- cobalt monoaluminide (space group No. 221), biaxial tension, εxx = εyy, σzz = 0, z ⊥ (100): r2SCAN (remark: run without spin, though a magnetic state lies lower at the highest stress; past the first instability in r2SCAN) ΔV/V0 at 6% biaxial strain 8.6 %, ΔV/V0 at 8% biaxial strain 11.8 %, ΔV/V0 at 10% biaxial strain 15.1 %, ΔV/V0 at 12% biaxial strain 18.5 %, ΔV/V0 at 14% biaxial strain 21.8 %, ΔV/V0 at 16% biaxial strain 25.4 %
- zirconium disulphide (space group No. 164), 1T, (0001)[1-100] shear, other stresses relaxed: r²SCAN+rVV10 (remark: the indices depend on the axes' setting, which may be turned 180° about c from the usual one) volumetric strain at a shear strain of 1.4% 0.0 %, volumetric strain at a shear strain of 3.5% 0.2 %, volumetric strain at a shear strain of 7% 0.8 %, volumetric strain at a shear strain of 8.8% 1.1 %, volumetric strain at a shear strain of 10.5% 1.4 %, volumetric strain at a shear strain of 14% 2.1 %
- aluminium arsenide (space group No. 216), [211] tensile deformation with full transverse and shear relaxation: r2SCAN volume strain εV in tension at ε = 1% 0.5 %, volume strain εV in tension at ε = 2.5% 1.3 %, volume strain εV in tension at ε = 5% 2.7 %, volume strain εV in tension at ε = 7.5% 4.0 %, volume strain εV in tension at ε = 10% 5.5 %, volume strain εV in tension at ε = 12.5% 7.0 %
- silicon(IV) oxide (space group No. 92), α-cristobalite, shear on (010) along [100], other stresses relaxed: r2SCAN volumetric strain at a shear strain of 42% -13.2 %, volumetric strain at a shear strain of 45.5% -14.1 %, volumetric strain at a shear strain of 49% -14.8 %, volumetric strain at a shear strain of 52.5% -15.4 %
- lanthanum(III) oxide (space group No. 164), A-type structure, pulled in tension along [2-1-10], other stress components fully relaxed: r2SCAN (remark: past the first instability in r2SCAN) volume strain εV in tension at ε = 22.5% 9.6 %, volume strain εV in tension at ε = 25% 10.6 %, volume strain εV in tension at ε = 27.5% 9.2 %
- Ru (space group Fm-3m), under a constant hydrostatic pressure of 8 GPa, in tension along [111], other stresses relaxed, stress and strain counted from the hydrostatic state: r2SCAN volume strain εV in tension at ε = 1% 0.6 %, volume strain εV in tension at ε = 2.5% 1.6 %
- InN (space group P63mc), wurtzite structure, in tension along [0001], other stresses relaxed: r2SCAN volume strain εV in tension at ε = 15% 9.5 %, volume strain εV in tension at ε = 16.3% 10.9 %, volume strain εV in tension at ε = 16.9% 11.6 %, volume strain εV in tension at ε = 17.5% 12.2 %, volume strain εV in tension at ε = 18.1% 13.0 %, volume strain εV in tension at ε = 18.8% 13.8 %
- tantalum trialuminide (space group No. 139), D022 structure, [101] tensile loading, all other stress components relaxed to zero: r2SCAN volume strain εV in tension at ε = 15% 9.0 %, volume strain εV in tension at ε = 17.5% 10.0 %, volume strain εV in tension at ε = 20% 10.4 %
- cadmium(II) selenide (space group No. 186), WZ, (0001)[1-100] shear loading, other σij = 0: r2SCAN volumetric strain at a shear strain of 1.4% 0.0 %, volumetric strain at a shear strain of 3.5% -0.1 %, volumetric strain at a shear strain of 7% -0.2 %, volumetric strain at a shear strain of 10.5% -0.5 %, volumetric strain at a shear strain of 14% -0.9 %, volumetric strain at a shear strain of 17.5% -1.5 %
- TiN (space group Fm-3m), ordered alloy with Ir on 1 of 8 Ti sites, neutral Ti7IrN8 cell of symmetry Fm-3m, in tension along [100], other stresses relaxed: r2SCAN volume strain εV in tension at ε = 27.5% 17.0 %
- tantalum(III) nitride (space group No. 189), ε phase, uniaxial tension along [2-1-10], other stresses relaxed: r2SCAN volume strain εV in tension at ε = 15% 8.4 %, volume strain εV in tension at ε = 17.5% 10.0 %, volume strain εV in tension at ε = 19% 11.0 %, volume strain εV in tension at ε = 19.6% 11.4 %, volume strain εV in tension at ε = 20% 11.7 %, volume strain εV in tension at ε = 20.6% 12.1 %
- boron monophosphide (space group No. 216), shear plane (111), shear direction [11-2], remaining stresses zero: r2SCAN volumetric strain at a shear strain of 1.4% 0.0 %, volumetric strain at a shear strain of 3.5% 0.0 %, volumetric strain at a shear strain of 7% 0.0 %, volumetric strain at a shear strain of 10.5% 0.1 %, volumetric strain at a shear strain of 14% 0.1 %, volumetric strain at a shear strain of 17.5% -0.1 %